Calculated properties

| crystal | space group | method | result | experiment |
|---|---|---|---|---|
| Ba11Fe6O8(AsO3)2(AsO4)6 | R-3m | r2SCAN+U | bulk modulus 65 GPa | - |
| GeF2 | P212121 | r2SCAN | ρ 3.75 g/cm3; cohesive energy 4.05 eV atom⁻¹ | density = 3.64 g/cm³ (orthorhombic, 298 K), cohesive energy = 4.19 eV per atom (heats of formation) |